compound	case	theory	remark	result
gaseous SiF2(OCH2CF3)	name: difluoro(2,2,2-trifluoroethoxo)silicon	ωB97M-V//ωB97X-D3(BJ)	not checked against measurements	adiabatic electron affinity 2.67 eV
gaseous YHEt	name: ethylhydridoyttrium	ωB97M-V//ωB97X-D3(BJ)	not checked against measurements	adiabatic electron affinity 0.87 eV
gaseous GaMe2(NHMe)	name: dimethyl(methylamido)gallium	r2SCAN-D4//ωB97X-D3(BJ)	not checked against measurements; the ion is at best metastable	adiabatic electron affinity -0.16 eV; E(neutral) − E(anion) at the anion's equilibrium geometry 0.56 eV
gaseous BCl2(NSi2H6)	name: dichloro(disilylamino)borane	B2GP-PLYP-D3(BJ)//ωB97X-D3(BJ)	not checked against measurements; the ion is at best metastable	adiabatic electron affinity -0.04 eV; E(neutral) − E(anion) at the anion's equilibrium geometry 1.73 eV
gaseous HfCl2(NHtBu)	name: (tert-butylamido)dichlorohafnium	ωB97M-V//ωB97X-D3(BJ)	not checked against measurements	adiabatic electron affinity 0.89 eV
gaseous TaH2F2	name: difluorodihydridotantalum	ωB97M-V//ωB97X-D3(BJ)	not checked against measurements; a ground state's spin is unsure	adiabatic electron affinity 0.70 eV; E(neutral) − E(anion) at the anion's equilibrium geometry 1.35 eV
gaseous SiH(CF3)	name: hydrido(trifluoromethyl)silicon	CCSD(T)//ωB97X-D3(BJ)	-	adiabatic electron affinity 1.75 eV
gaseous InMe(NH2)	name: amido(methyl)indium	B2GP-PLYP-D3(BJ)//ωB97X-D3(BJ)	not checked against measurements; a structure keeps a stray imaginary mode	adiabatic electron affinity 1.49 eV; E(neutral) − E(anion) at the anion's equilibrium geometry 1.70 eV
gaseous SiH2ClI	name: chloroiodosilane	PBE0-D3(BJ)//ωB97X-D3(BJ)	not checked against measurements	adiabatic electron affinity 0.89 eV; E(neutral) − E(anion) at the anion's equilibrium geometry 2.57 eV
gaseous Ni(C2Me2)(CO)3	name: (2-butyne)tricarbonylnickel	PBE0-D3(BJ)//ωB97X-D3(BJ)	not checked against measurements	electron affinity (adiabatic, anion in loosely held pieces) 0.75 eV; vertical electron detachment energy of the weakly bound anionic fragment complex 1.35 eV
gaseous CoCp(N2)	name: (cyclopentadienyl)(dinitrogen)cobalt	ωB97M-V//ωB97X-D3(BJ)	not checked against measurements; spin-contaminated	adiabatic electron affinity 0.37 eV
gaseous Ni(PF3)4	name: tetrakis(trifluorophosphine)nickel	r2SCAN-D4//ωB97X-D3(BJ)	not checked against measurements	adiabatic electron affinity 0.82 eV; E(neutral) − E(anion) at the anion's equilibrium geometry 3.30 eV